Calculated properties

Compound & Symmetry & System & Theory & Remark & Result \\
\hline
orthorhombic CsSc3Te5 & Pnma & - & r²SCAN+rVV10 & - & formation energy -1.5 eV per atom \\
TbRhO3 & P21/m & - & r²SCAN+rVV10 & 4f moments left out & magnetic moment per atom 0.0 μ_B/atom \\
Y7AlW8O32 & P1 & - & r²SCAN+U & - & site magnetic moment (max.) 0.44 μB; volume magnetization μ_0M 0.16 T; energy of the lowest non-ferromagnetic order relative to the ferromagnetic state 1 meV per magnetic atom \\
monoclinic Ga4Al2O9 & C2/m & carriers: electrons & hybrid DFT (HSE06) & - & HSE06 electron effective mass along the heaviest direction 0.55 m0; assured conduction-band density of states effective mass at the HSE06 level 0.37 m0; HSE06 minimum direct CB1–CB2 splitting near the CBM 0.79 eV; minimum vertical separation between the two lowest conduction bands near the CBM (HSE06, up to 5 eV) 0.79 eV \\
tetragonal Al2BiAs & I-42d & - & r²SCAN+rVV10 & - & crystal density 5.23 g cm⁻³; E_compound − E_competing phases 44 meV/atom; E_coh 3.53 eV per atom \\
tetragonal TiWCo2Ge2 & I-42d & - & DFT (r2SCAN) & - & shear elastic modulus 108 GPa; modulus of elasticity 275 GPa \\
orthorhombic Ba6NiBi2 & Amm2 & - & DFT (r2SCAN) & - & formation energy -0.6 eV per atom \\
tetragonal ZrVZn4(110) slab & P4/mmm & - & DFT (r2SCAN) & - & WF 4.0 eV \\
orthorhombic BaAc7Sb5Te2Se & Pmmm & - & r²SCAN+rVV10 & - & γ (most stable face and termination) 0.82 J/m2; WF of the most easily formed facet in its most stable termination 2.76 eV \\
orthorhombic KMg2BiTe & Pnma & - & HSE06+D3 & - & calculated electronic band gap E_g with SOC included 1.21 eV; E_compound − E_competing phases 23 meV/atom \\
Ti2TaSi2 & P4/mbm & - & DFT (r2SCAN) & - & magnetic moment per atom 0.0 μ_B/atom \\
Ti9Nb9Zn17Ga37 & C2 & no spin & DFT (r2SCAN) & - & mean atomic volume 15 Å³ per atom \\
monoclinic LaTiClF6 & P2_1/m & - & hybrid DFT (HSE06) & - & calculated bandgap 4.5 eV \\
monoclinic MgNiSi2O6(120) slab & P2_1/c & - & r²SCAN+U & - & surface energy σ 1.2 J/m2 \\
CsNaLa2Th5Sb8 & P2/m & - & r²SCAN+rVV10 & - & formation energy -1.1 eV per atom \\
rhombohedral Cr4ZrN5(10-14) slab & R-3m & - & DFT (r2SCAN) & - & WF 3.8 eV \\
trirutile LiTaWO6 & - & - & DFT (r2SCAN) & - & crystal density 7.65 g cm⁻³; E_compound − E_competing phases -6 meV/atom; E_coh 6.51 eV per atom \\
Ti2Be3Ga & P63/mmc & (21-30) surface & DFT (r2SCAN) & - & WF 4.2 eV \\
Ca23HgSn4O32 & Cmmm & (110) surface & DFT (r2SCAN) & - & surface energy σ 0.8 J/m2 \\
alpha-Fe6Ga5 & - & - & DFT (r2SCAN) & - & shear elastic modulus 67 GPa; modulus of elasticity 172 GPa \\
monoclinic Nb2Se & C2/m & - & DFT (r2SCAN) & - & magnetic moment per atom 0.0 μ_B/atom \\
Ca4Ag7Co15Mn6O42 & P3 & - & r²SCAN+U+rVV10 & - & mean atomic volume 11 Å³ per atom \\
rhombohedral Ba2Y2Bi3 & R-3m & - & r²SCAN+rVV10 & - & crystal density 6.30 g cm⁻³; E_compound − E_competing phases 141 meV/atom; E_coh 3.95 eV per atom; electronic density of states at the Fermi level N(E_F) 0.08 per eV per atom \\
tetragonal SrV2As2O8 & P4bm & - & r²SCAN+U & - & shear elastic modulus 22 GPa; modulus of elasticity 57 GPa \\